Simulation summary

[r²SCAN] cubic Ba2YTaO6, (1 0 0) face, top layer O, then 2 Ba, from the bulk band edges: electron affinity χ = 0.31 eV
[r²SCAN] Rb2UO2Cl4·2H2O in P-1, (010) surface, ending in Cl over H, from the bulk band edges: electron affinity χ = 4.74 eV
[HSE] CdZnTeSe in R3m, (01-18) surface, ending in half a plane of CdSe over ZnTe, from the bulk band edges: electron affinity χ = 4.18 eV
[r²SCAN+rVV10] Cs3Bi2Br9 perovskite, (0001) face, top layer CsBr3, then Bi, from the bulk band edges: electron affinity χ = 3.50 eV
[HSE] Sr2ZnBiP in P2_1/m, monoclinic, (1 0 -1) face, top layer Bi, then Sr, from the bulk band edges: electron affinity χ = 2.68 eV
[HSE] C16H15CdClN2O2S in P-1, (10-1) surface, ending in H over H (out of CH2), S, C, half a plane of C, H, CH (out of CH2), CH and C, from the bulk band edges: electron affinity χ = 3.41 eV
[HSE] C14H18Cu2N2O14 in P-1, triclinic, (1 -1 0) face, top layer O (out of CO), then H (out of 3 H), half a plane of H, half a plane of O, half a plane of C, half a plane of O, half a plane of H, 2 H (out of 3 H), CO, C (out of CO) and C2H2, from the bulk band edges: electron affinity χ = 4.31 eV
[HSE] Ba6Mn5O16 in Cmce, (010) surface, ending in BaO (out of BaMnO) over MnO, 2 O, BaO, Mn (out of BaMnO) and BaO, from the bulk band edges: electron affinity χ = 0.99 eV